Crystal, Space group, Case, Functional, Remark, Nearest-neighbor Na-Si distance (charge state 0) [Å], off-center displacement of Na (charge state 0) [Å], Nearest-neighbor Na-C distance (charge state -1) [Å], off-center displacement of Na (charge state -1) [Å]
4H-SiC, P63mc, "Na on C's site, on the 2b site with 4 Si neighbours at a mean 1.88 Å", DFT (r2SCAN), this charge state isn't settled, 2.37, 0.95, 2.35, 0.94